Computed values

* Pb2(HF2)(PF6)F2 (P-1): BSE on r2SCAN linear dichroism at the P 1s absorption edge 0.514 Mb, redshift of the first phosphorus K-edge peak from the conduction band onset by the Bethe-Salpeter equation -1.2 eV
* Ta2Ru3RhB4 (P1, No. 1): PBE formation energy from the elements -0.52 eV per atom
* Cu2NiSn (F-43m): r2SCAN+rVV10, for the best-conducting or the mean polarisation Epl of the lowest plasmon mode (best-conducting or average polarization) 13.92 eV
* Y2AlSi2 (Immm), wavelength: 300, thickness: 10: PBE, for the best-conducting or the mean polarisation Epl of the lowest plasmon mode (best-conducting or average polarization) 14.62 eV
* TaNbB4 (Pmmm, No. 47), compare: mixture: PBEsol DFT energy gap at the PBEsol level 0.00 eV
* Yb2O2(CN2) (P-3m1, No. 164): derived from r2SCAN and from harmonic phonons (PBEsol) ρc_v (PBEsol, harmonic, 298 K) 2.34 MJ/(m³·K)
* Cu2InGaS4 (I-42m, No. 121): r2SCAN mass density 4.61 g/cc, E_compound − E_competing phases 3 meV per atom, cohesive energy 3.77 eV per atom
* Li3Cu2P2 (P-4m2): PBEsol mean atomic volume 12.4 A^3/atom
* Th3Ru (Cmcm, No. 63): PBEsol mean atomic volume 26.5 A^3/atom
* B2 TiOs: PET-MAD, in a cluster expansion on structures that the potential relaxed and DFT didn't anti-site defect concentration at T = 1000 K (MLIP-trained CE) 0.0 %, ordering energy from an MLIP-based cluster expansion 493 meV per atom
* LiNi2Al (Fm-3m, No. 225): r2SCAN formation energy from the elements -0.37 eV per atom
* rubidium tetrachloromanganate(II) (I4/mmm, No. 139): r2SCAN+rVV10, averaged at 300 K average effective mass of holes 5.81 mₑ
* NaLi2PH2 (Pmc2_1, No. 26): r2SCAN formation energy from the elements -0.44 eV per atom
* LiCdBO3 (P-6): r2SCAN mh* along the heaviest direction 2.58 mₑ, separation ΔE between the top valence band and the next lower band at the hole band edge 0.60 eV, minimum CB to CB+1 separation ΔE_min around the CBM 2.14 eV, smallest energy separation to the next band among states near the valence band maximum 0.41 eV, energy of the lowest opposite-spin conduction state above the conduction band minimum 0.00 eV, abs(Ev↑ − Ev↓) 0.00 eV
* Cu3In3Se4Br4 (P-4, No. 81): DD-r2SCANH with spin-orbit coupling DD-r²SCANH direct–fundamental gap difference Eg,dir − Eg 0.00 eV
* Zr5As3P (P6_3/mcm, No. 193): r2SCAN magnetic moment per atom 0.00 μ_B/atom
* Na4SrBi2 (R-3m, No. 166): r2SCAN+rVV10 formation energy from the elements -0.65 eV per atom
* LaPt2Si2 (P4/nmm, No. 129): r2SCAN magnetic moment per atom 0.00 μ_B/atom
* Li3NbPd2 (P4/mmm, No. 123): r2SCAN, from the optical spectrum conduction-electron plasma energy 5.20 eV
* RuCu2AlSi (P4mm, No. 99): r2SCAN mean atomic volume 12.2 A^3/atom
* Tl2PbSe2 (R-3m, No. 166): r2SCAN+rVV10 mh* along the heaviest direction 0.15 mₑ, separation ΔE between the top valence band and the next lower band at the hole band edge 1.71 eV, minimum CB to CB+1 separation ΔE_min around the CBM 0.80 eV, smallest energy separation to the next band among states near the valence band maximum 1.55 eV, energy of the lowest opposite-spin conduction state above the conduction band minimum 0.00 eV, abs(Ev↑ − Ev↓) 0.00 eV
* MgRuSi (P4/nmm, No. 129): a learned potential, at 300 K with vibrations, on a structure that the potential relaxed and DFT didn't MLIP atomic volume at 300 K with phonon contributions 16.64 A^3/atom
* NaNbN2 (I-42d, No. 122): r2SCAN+rVV10 mean atomic volume 15.4 A^3/atom
* La2Cu2Cd (P4/mbm): isotropic Eliashberg theory in PBEsol isotropic Eliashberg Tc 2.3 K